Simulation summary

PBEsol predicts that the step along the [-12-10] direction, of the type produced by an offcut toward (0001), on the (10-11)-oriented surface of cobalt (P6_3/mmc) (monolayer-high step on the unreconstructed (10-12) vicinal surface, 5.5 Å wide terraces with closely spaced top two planes, PBEsol minimum-energy edge termination with 7-fold coordinated Co as its least coordinated atom) (remark: the same calculation in r2SCAN+rVV10 missed its lab check; depends on the convention for the terraces' area, here their perpendicular projection) has a step formation energy E_step per unit cell along the step of 255 meV and a formation energy per unit length of step edge of 104.0 meV/Å.
LDA on rescaled PBEsol geometries gives the A step (close-packed, with a square microfacet) on the Ti-ended (111) surface of TiN (Fm-3m) (unreconstructed, one layer high, from the vicinal (112) surface with terraces 6.9 Å wide, second lowest-energy edge termination in PBEsol at midway chemical potentials, whose least coordinated atom is Ti with 3 neighbours, with 0.33 more N atoms per period than the crystal and its terraces would have) (remark: the same calculation in r2SCAN+rVV10 missed its lab check; the unreconstructed terrace may be unstable against steps) a step-edge formation energy per repeat (Δμ at the centre of the window between the elemental limits) of -424 meV, an E_step per unit length (μ midway between the pure-element limits) of -143.2 meV/Å, a step energy per repeat unit under Ti-rich conditions (Δμ_Ti = 0 relative to elemental Ti) of 303 meV and a step energy per repeat unit under N-rich conditions (Δμ_N = 0 relative to elemental N) of -1150 meV.
LDA on rescaled PBEsol geometries predicts that the surface step with line direction [1-10] on the (110) plane of iridium (Fm-3m) (no reconstruction, monolayer-high, from the (3 3 -1) vicinal surface with 5.8 Å wide terraces) (remark: the same calculation in r2SCAN+rVV10 missed its lab check; not converged with the slab's thickness or the k-mesh; the unreconstructed terrace may be unstable against steps) has a step formation energy E_step per unit cell along the step of -96 meV and a formation energy per unit length of step edge of -35.3 meV/Å.
LDA on rescaled PBEsol geometries predicts that the open [11-2] step on the (111) surface of cobalt disilicide (cubic fluorite, unreconstructed, terrace termination: full Si-Co-Si layer, step height: one layer, vicinal plane: (597), terrace width: 13.2 Å, edge: second lowest in PBEsol energy at midpoint μ, least coordinated edge atom: Si (CN 5), edge composition: stoichiometric) (remark: the same calculation in r2SCAN+rVV10 missed its lab check) has a step formation energy E_step per unit cell along the step of 1928 meV and a formation energy per unit length of step edge of 297.8 meV/Å.